Computed values

crystal; system; theory; remark; isotropic ⁶⁹Ga hyperfine coupling a [MHz]; axial ⁶⁹Ga hyperfine coupling b (A∥ = a + 2b) [MHz]
α-gallium nitride; vacancy–hydrogen defect pair (V_Ga–Hᵢ), charge 0, spin 1, about Cs symmetry, nucleus: Ga with 4 N at 1.88 to 1.99 Å, 3.29 Å from the atom with the most spin, mean of 2 alike; r²SCAN on HSE06 geometries; "the isotropic part lacks core polarization; in a test radical the isotropic part was over 25% off the all-electron value"; -15.5; -0.34